tetragonal RbK₄CuO₂Se (#123) / r2SCAN+rVV10 / electron effective mass: 1.20 m₀
orthorhombic CaB₂C₆ (#42) / r²SCAN / electron effective mass: 0.33 m₀
monoclinic aluminum tungsten oxide AlWO₄ (#12) / r2SCAN+U / electron effective mass: 3.80 m₀
orthorhombic Rb-Sc-Bi compound Rb₃ScBi₂ (#72) / r2SCAN+rVV10 / electron effective mass: 0.34 m₀
orthorhombic silver niobium fluoride Ag₃NbF₈ (#21) / r2SCAN+rVV10 / electron effective mass: 13.00 m₀
tetragonal rubidium lithium cadmium sulfide RbLiCdS₂ (#119) / r2SCAN+rVV10 / electron effective mass: 0.28 m₀
triclinic CaC₂O₄·3H₂O (#2) / r2SCAN+rVV10 / electron effective mass: 8.00 m₀
trigonal lead protactinium oxide PbPa₂O₆ (#164) / r²SCAN / electron effective mass: 13.00 m₀
triclinic C₂₂H₂₈Cd₃N₂O₁₄P₂ (#2) / r2SCAN+rVV10 / electron effective mass: 15.00 m₀
orthorhombic Ga₄Sb₂O₉ (#55) / r²SCAN / electron effective mass: 0.69 m₀
monoclinic Tl₂OsCl₂F₄ (#12) / r²SCAN / electron effective mass: 30.00 m₀
tetragonal nickel palladium sulfide NiPd₃S₄ (#84) / r²SCAN / electron effective mass: 0.57 m₀
powellite (calcium molybdate) / r²SCAN / electron effective mass: 3.00 m₀
monoclinic rubidium cadmium oxide Rb₂Cd₂O₃ (#14) / r²SCAN / electron effective mass: 0.23 m₀
Mn3NpO6F2 (C2/m) / r2SCAN+U / electron effective mass: 2.50 m₀
monoclinic rubidium dysprosium holmium sulfide Rb₃Dy₂HoS₆ (#12) / r2SCAN+rVV10 / electron effective mass: 0.53 m₀